Formula & Case & Method & Remark & Result \\
\hline
clean monoclinic WO3(001) & ordered monolayer of the carboxylic acid C11H5F17O2 (R-COOH → RCOO* + H*, R = 1H,1H,2H,2H-perfluorodecyl, H* on a surface anion), areal density 3.69 nm⁻², 2-molecule supercell & r2SCAN+rVV10 on rev-vdW-DF2 geometries & not checked against measurements; protons moved, so the layer isn't quite the equation's product & average reaction energy per adsorbate (uncoated surface and gas as reference, negative = favourable) -2.26 eV \\
the reaction SiI2* → SiI* + I* on Si-terminated C49-TiSi2(021) (axes a < c < b) & - & harmonic transition-state theory on r2SCAN+rVV10//rev-vdW-DF2 & the same calculation in rev-vdW-DF2 missed its lab check on barriers; the saddle has no imaginary mode on a rigid slab & base-10 logarithm of the per-site reverse rate constant in s⁻¹ at 300 °C and unit coverages 3.2; base-10 logarithm of the reactive sticking coefficient at 300 °C 0.0 \\